First-principles data

DFT (PBEsol) gives tetragonal ordered CdS0.4Se0.6 (space group I-4m2) a ΔH_f of -0.59 eV/atom.